SevenNet-0 (machine-learned potential) run on Ga3Al3P4As2 in Cm, monoclinic, neutral aluminum vacancy defect (Vac_Al) (next to 4 P), vs. pure elements, 36 atoms/cell finished: defect formation enthalpy ΔHf = 3.4 eV
LDA run on Zr3NbS8 in R-3m, rhombohedral, sheet, 1-layer-thick film finished: vacuum work function = 5.7 eV
r2SCAN run on tantalum disilicide in P3_212, trigonal, substitutional tin on the tantalum site (Sn_Ta), 1 of 9 replaced finished: substitutional energy = 5.7 eV
r2SCAN run on half-Heusler TiCoAs in F-43m finished: bulk modulus K = 178 GPa
r2SCAN run on Sr3Mg3Ga8 in C2/m, monoclinic, neutral magnesium-on-strontium antisite (Mg_Sr) (site 1 of 2), 28-atom supercell finished: density of states within about 0.4 eV of the Fermi energy = 0.299 states/eV per atom
PBEsol run on Hf3V8Mo in Cm, monoclinic, neutral hafnium vacancy defect (Va_Hf) (next to 3 Hf, 1 Mo and 12 V), vs. pure elements, 36 atoms/cell (remark: doubtful: it relaxed to a cell whose proportions differ from the given one's by over 8%) finished: defect formation enthalpy ΔHf = 4.4 eV
HSE06 run on Rb2SrCdAs2 in P-4m2, tetragonal, substitutional lithium on the cadmium site (Li_Cd), 1 of 4 replaced (remark: doubtful: it includes the strain energy of another functional's geometry) finished: substitutional energy = 0.7 eV
PET-OMAD-S (machine-learned potential) run on Hf3PtS4Te4 in P2/m, monoclinic, sheet, 1-layer-thick film (remark: doubtful: it includes the strain energy of another functional's geometry) finished: formation energy = -0.9 eV per atom
r²SCAN+SOC run on La3W2N6 in I4/mmm, tetragonal finished: density of states within about 0.4 eV of the Fermi energy = 0.343 states/eV per atom
HSE06 run on LaTi2Rh2(100) slab in I4/mmm, tetragonal, 8.5 Å thick film finished: density of states within about 0.2 eV of the Fermi energy = 0.931 states/eV per atom
PBEsol run on La2ScRh4Ge3 in C222, orthorhombic, substitutional antimony on the germanium site (Sb_Ge) (8-fold site), 1 of 9 replaced finished: substitutional energy = -0.2 eV
rev-vdW-DF2 run on D022 TiAl3 in I4/mmm, Pt substituting for Al (site 2 of 2), 1 in 27 finished: density of states within about 0.4 eV of the Fermi energy = 0.545 states/eV per atom
N12-SX run on GaAlBP3 in P3m1, trigonal, neutral boron-on-gallium antisite (B_Ga), 54-atom supercell finished: computed largest energy gap near the Fermi level = 1.830 eV, computed HOMO-LUMO energy gap ΔEHL = 1.830 eV
r2SCAN run on Co4Ni5Pt in Amm2, orthorhombic finished: average bond length from Ni to its 12 closest atoms = 2.510 Å
PBEsol run on LaSi2TaO8 in I-4, tetragonal, neutral silicon self-interstitial (Si_i), vs. pure elements, 24 atoms/cell finished: defect formation enthalpy ΔHf = 4.2 eV
r2SCAN run on V5Si in Cmmm, orthorhombic finished: formation energy = -0.3 eV per atom
PET-MAD-S 1.6 (machine-learned potential) run on Y3PS2 in C2/m, monoclinic finished: formation energy = -2.2 eV per atom
SevenNet-l3i5 (machine-learned potential) run on RbMgIrCl6(11-20) slab in P312, trigonal, 6.3 Å thick film finished: surface energy per unit area = 0.2 J m-2
BEEF-vdW run on ZrTi2WC4 in C2/m, monoclinic finished: density of states within about 0.4 eV of the Fermi energy = 0.323 states/eV per atom
MS-PBEl run on YPd2Si2(100) slab in I4/mmm, tetragonal, 12.3 Å thick film finished: vacuum work function = 4.2 eV
r2SCAN run on MgLa2Al(110) slab in Fm-3m, cubic, 8.1 Å thick film (remark: doubtful) finished: density of states within about 0.2 eV of the Fermi energy = 0.889 states/eV per atom
r2SCAN run on Mn3Al2B2(100) slab in Cmmm, orthorhombic, 4.3 Å thick film finished: magnetic moment per atom = 1.5 μB per atom
LDA run on VNi2Al(110) slab in P4/mmm, tetragonal, 5.6 Å thick film finished: vacuum work function = 4.7 eV
PBEsol run on CdHgZn2Se4 in Pmm2, orthorhombic, neutral cadmium vacancy defect (Vac_Cd), vs. pure elements, 32 atoms/cell finished: defect formation enthalpy ΔHf = 2.9 eV